heavily gallium-doped 4H-SiC (P6_3mc) with 1.56% silicon-site substitution (7.6×10²⁰ cm⁻³), periodic array of neutral dopants, site beside 4 C (hexagonal), at the undoped r2SCAN lattice, site symmetry 3m by r2SCAN (remark: not checked against measurements; another form is close in energy, and other methods may prefer it) → spin-orbit correction to the Fermi level's depth below the valence band maximum of the undoped host with rigid bands at the same hole density 0.004 eV
reaction Rh(hfac)(CO)2(g) + 7 H2O(g) → Rh(s) + CF3CHO(g) + 5 CO2(g) + 11/2 H2(g) + 3 HF(g), hfac: hexafluoroacetylacetonate by rev-vdW-DF2 (remark: this method missed its lab check, putting depositions too far uphill) → electronic energy of reaction 0.62 eV, Gibbs reaction energy at 200 °C, all gases at 1 bar each -4.36 eV, Gibbs reaction energy at 300 °C, all gases at 1 bar each -5.16 eV, Gibbs reaction energy at 400 °C, all gases at 1 bar each -5.98 eV
F interstitial segregant at the (101)[010] symmetrical tilt grain boundary in CuAl2 (θ phase), 1 solute atom per 0.92 nm² by RPBE (remark: not checked against measurements; a lower structure of the clean boundary exists) → minimum segregation energy over all sites, referenced to an interstitial site in bulk CuAl2 (negative = attractive) -0.51 eV
non-crystalline In-Zn oxide of metal composition In:Zn = 1:1, Zn atom (bonded to 4 O; 3.00 Å from the defect) at an O vacancy (charge 0; the missing O was bonded to 3 In; nearest metals In at 1.8 Å, In at 1.9 Å, In at 2.7 Å, Zn at 3.0 Å and Zn at 3.3 Å) by r2SCAN (remark: such values missed their lab check; a learned potential made the glass) → ⁶⁷Zn NMR quadrupolar coupling parameter C_Q 23.9 MHz, asymmetry parameter of the nuclear quadrupole interaction 0.42